Task: estimate the PET-MAD-S 1.6 (machine-learned potential) result for RbIF (I4/mmm).
Answer: formation energy -2.02 eV per atom